DFT results

intermetallic Cr<sub>2</sub>Tl [I4/mmm] was studied in r2SCAN, where its formation energy equals 0.79 eV/atom.

Within MS-B86bl, ZrV<sub>2</sub>N (zirconium vanadium nitride) [P4/nmm] is found to have a formation energy of -0.83 eV/atom.

In<sub>3</sub>GaSe<sub>4</sub> (indium gallium selenide) [R3m] (+1.5% biaxial strain parallel to (0001)) was studied in evGW0@r²SCAN, where its theoretical band gap equals 0.97 eV.

Zn<sub>5</sub>NiO<sub>6</sub> (zinc nickel oxide) [C2/m] was studied in PBEsol, where its volume equals 9.6 Å³/atom.

GaIn<sub>2</sub>AlO<sub>4</sub>F<sub>4</sub> [Cm] was studied in HISS+SOC (remark: doubtful: the cell and its end members may not have kept one structure), where its energy of mixing from AlGa3O4F4 and AlIn3O4F4 in the P3m1 structure equals 25.90 meV/atom.

Within PBEsol, Rb<sub>6</sub>OTe<sub>2</sub> [P-3m1] is found to have a bulk modulus of 16 GPa.

intermetallic SrCaAuAg [F-43m] was studied in r²SCAN+SOC, where its density of states within about 0.2 eV of the Fermi level equals 0.663 states/eV per atom and its mean Fermi velocity equals 5.730 10⁵ m/s.

W2Nb2SSe7 [P3m1] was studied in r²SCAN+rVV10, where its density of states within about 0.4 eV of the Fermi level equals 0.387 states/eV per atom.

GdInO<sub>3</sub> (gadolinium indium oxide) [R-3c] was studied in TASK, where its largest spin moment on one atom equals 6.757 μB.

Within PET-OMAD-S (machine-learned potential), Ba<sub>2</sub>SrBr<sub>5</sub>Cl [Cm] (remark: without LO-TO splitting) is found to have a highest zone-center phonon of 140 cm-1.

AuAlS2 [P3m1] was studied in LDA, where its theoretical smallest direct gap equals 1.309 eV.

Within r2SCAN, RbBa<sub>2</sub>TaO<sub>5</sub> (rubidium barium tantalum oxide) [Immm] (+0.8% biaxial strain parallel to (010)) is found to have a volume of 18.0 Å³/atom.

Within HSE06, AgLaSrSeTe<sub>2</sub> [Cmcm] is found to have a theoretical smallest direct gap of 2.002 eV.

Within LDA, Mg2ScPb [P4/mmm] (on the lattice of Mg2ScSn) is found to have a lowest optical phonon at the zone centre (negative if imaginary) of 136.1 cm⁻¹.

half-Heusler NiTiSi was studied in PBEsol, where its hole mass (harmonic mean over directions) equals 1.143 m_e, its shear modulus (Hill average) equals 100.1 GPa, its Young's modulus (Hill average) equals 251.2 GPa, its elastic constant C11 equals 288.4 GPa and its elastic constant C12 equals 111.5 GPa.

Within PET-MAD-S 1.6 (machine-learned potential), RuCuAl4 [R-3m] is found to have a formation energy of -0.29 eV/atom.

Within r2SCAN, VSbO5 [C2/c] is found to have an electron effective mass of 1.33 m_e.

Within r²SCAN+rVV10, MgZnIn<sub>4</sub>O<sub>8</sub> (magnesium zinc indium oxide) [F-43m] (-2.25% uniaxial strain parallel to [111]) is found to have an energy relative to the unstrained cell of 3.912 meV/atom and a uniaxial stress, positive in tension of -4.342 GPa.

Within HSE06, intermetallic WRu<sub>3</sub> [I4/mmm] is found to have a theoretical band gap of 0.00 eV.

Within r²SCANh, Ca<sub>2</sub>LaNbO<sub>6</sub> (calcium lanthanum niobium oxide) [R3] is found to have a theoretical band gap of 5.09 eV.

Within rVV10, intermetallic Ta<sub>3</sub>W<sub>6</sub>NbCo<sub>2</sub> [Immm] (remark: doubtful: it includes the strain energy of another functional's geometry) is found to have a formation energy of 0.07 eV/atom.

Within PBEsol, PbGe (lead germanide) [P3m1] is found to have a density of 7.376 g/cm³, a mean distance to the nearest neighbour of 2.666 Å, a lattice constant a of 4.447 Å, a lattice constant c of 14.71 Å and a mean distance from the Pb site to its 4 nearest neighbours of 2.768 Å.

Within r2SCAN, Li<sub>2</sub>PtO<sub>3</sub> (lithium platinum oxide) [C2/m] (remark: without LO-TO splitting) is found to have a highest zone-center phonon of 606 cm-1.

Within PBEsol, ThCdK<sub>2</sub>Te<sub>2</sub>S<sub>2</sub> [P2/m] is found to have a transverse speed of sound in a polycrystal of 1.661 km/s and an elastic Debye temperature of 175.5 K.